| Crystal | Symmetry | Case | Functional | Remark | Result |
|---|---|---|---|---|---|
| clean CoSi2(111) surface with Si–Co–Si trilayer termination | - | Si atom (in Cl2Si; bonded to 2 Cl, and to Co and Si of the surface) of reacted SiHCl3 (split into Cl2Si (on Co and Si), H (on Si) and Cl (on Co and Si)), coverage 0.91 per nm² | r2SCAN+rVV10 | other products may be lower | bond length d(Si-Cl) 2.06 Å; r(Si_ads–Co_surf) 2.17 Å; Si–Si bond length to the surface 2.46 Å; height above the topmost non-hydrogen atom of the adsorbate-free surface 1.7 Å |
| amorphous In-Zn oxide (In:Zn = 5:1) | - | In atom (bonded to 5 O; 3.77 Å from the defect) at an O vacancy (charge +2; the missing O was bonded to 4 In and 1 Zn; nearest metals Zn at 2.2 Å, In at 2.5 Å, In at 2.6 Å, In at 2.7 Å and In at 2.8 Å) | LAK on r2SCAN geometries | such values missed their lab check, which had only other elements; a learned potential made the glass | QCC C_Q for In-115 -305 MHz |
| amorphous SiOCN with 11% H (modelled as Si40O40N18C10H14) | - | reaction Si-N + H2O → Si-OH + H-N of one molecule with one Si-N bond, at one 1.76 Å bond picked as typical, with the attacked Si bonded to 2 O and 2 N, and the leaving N to 3 Si at angles of 119° and 124° to the bond | PBE0-D3(BJ) on r2SCAN+rVV10 geometries | the glass is a bond-switching model | calculated HOMO–LUMO gap at Γ of the initial molecule-free cell 6.46 eV; calculated supercell band gap at Γ with the unreacted molecule nearby 6.46 eV; calculated transition-state band gap at Γ 6.44 eV; calculated Γ-point band gap of the product supercell 6.38 eV |
| fluorinated bixbyite In2O3(111) slab with 3.4 F_bridge per nm² plus 4.5 adsorbed HF per nm² | - | 1.78 nm² cell | r2SCAN+rVV10 | a rebuilt layer, which a real surface needn't reach | average Bader charge before modification on lifted surface O bonded to 2 added H -1.26 e; mean Bader charge of lifted surface O bonded to 2 H from the added atoms, after modification -1.22 e; average length on the unmodified surface of the back bonds to In that stay intact, for surface O later lifted and bonded to 2 added H 2.159 Å; final mean length of the O–In back bonds that survive modification, for surface O lifted and bonded to 2 added H 2.219 Å |
| amorphous Si3N4 with 4.3 NH2 and 4.3 NH per nm² | - | reaction N-H* + HfCp2Cl2 → N-Hf(C5H5)2Cl* + HCl (HfCp2Cl2 = dichlorobis(cyclopentadienyl)hafnium) at a full inhibitor layer of acetic acid (bound by AcOH + NH2* → C2H3O2* + NH3; 4.3 per nm²), 1.16 nm² cell, gas at 10 Pa | transition-state theory on optB88-vdW//r2SCAN+rVV10 | not checked against measurements; a higher saddle may lie on the way; a spectator ligand has slipped on or left its metal; its edge-sharing tetrahedra may be unusually reactive; one patch of a glass that a learned potential made; the slab has a lower form; with estimated vibrations | log10(k/s⁻¹) from the adsorbed state at 250 °C -23.3 |
| polar orthorhombic ZrO2 (space group Pca2_1) with 3.12% of the cations replaced by Y and 1.56% of the anions replaced by F | - | stress-free, one quasi-random Zr31YO63F cell, uniform polarization reversal with oxygen crossing the cation planes, through Pbcm | r2SCAN+rVV10 | this method missed its lab check; real films switch at far lower fields | intrinsic E_c from the steepest slope of the path (forward) 13.6 MV/cm; intrinsic coercive field from the maximum slope of the switching path, backward 13.6 MV/cm |
| gaseous OsO2F2 | - | name: difluorodioxoosmium | ωB97M-V//ωB97X-D3(BJ) | - | Os 5d AO contribution to the excess-electron MO (optimized anion) 56 %; O 2p AO contribution to the excess-electron MO (optimized anion) 29 %; F 2p AO contribution to the excess-electron MO (optimized anion) 12 %; rms radius of the anion orbital holding the extra electron after geometry relaxation 1.4 Å |
| bare α-Al2O3(0001) | - | surface Al atom (bonded to 3 O, and to I of the adsorbate; 0.6 Å above the adsorbate-free surface's top heavy atom; one of 2 alike) beside reacted SiH2I2 (split into SiH (on O), H (on Al) and 2 × I (on Al)), coverage 0.73 per nm² | HSE06 ΔSCF on r2SCAN+rVV10 geometries | its lab check passed, but had no case like this; other products may be lower | Al 2p3/2 core-level shift with respect to the substrate line -0.42 eV |
| low-density amorphous structure of InGaZnO4 at 5.24 grams per cubic centimetre | - | O atom (bonded to 1 In and 3 Zn; 3.64 Å from the defect) at interstitial H (charge -1; as H on metal; nearest metals Zn at 1.6 Å, Zn at 1.8 Å, Zn at 3.3 Å, Ga at 3.4 Å and Ga at 3.7 Å) | r2SCAN | not checked against measurements; a learned potential made the glass; usually not the lowest form at this charge; without the cell's charged background, about 0.2 eV higher per unit of positive charge; with the core hole its sign may differ | O 1s XPS binding energy shift (initial-state approximation) referenced to the mean of all O sites in the defect-free film 0.05 eV; initial-state oxygen 1s core-electron binding energy minus that of the same atom without the defect 0.03 eV |
| NiAl | Pm-3m | F trapped at a vacancy of Ni | r2SCAN+rVV10 on rescaled r2SCAN geometries | not checked against measurements | base-10 logarithm of the number of vacancies per host atom needed to bind half of the fluorine atoms at 100 °C -28.7; base-10 logarithm of the number of vacancies per host atom needed to bind half of the fluorine atoms at 400 °C -16.2; base-10 logarithm of the number of vacancies per host atom needed to bind half of the fluorine atoms at 800 °C -10.5 |
| Sr/Sn co-substituted GaN in the layered hexagonal phase, kept flat, with cation-site fractions of 8.33% and 8.33%, respectively | - | stress-free, one quasi-random Ga40Sr4Sn4N48 cell | r2SCAN+rVV10 | - | volume per cation 24.01 Å^3; axial ratio 1.391 |
| AlMe3 adsorbed on hydroxylated rutile SnO2(110), with 4.7 terminal OH and 4.7 bridging OH per nm² | - | coverage 0.78 per nm², intact | r2SCAN+rVV10 | at best metastable, as a reacted form is lower in r2SCAN+rVV10 | shortest Al-O bond length between adsorbate and surface 1.90 Å; largest change in aluminum-carbon bond length on adsorption 0.043 Å |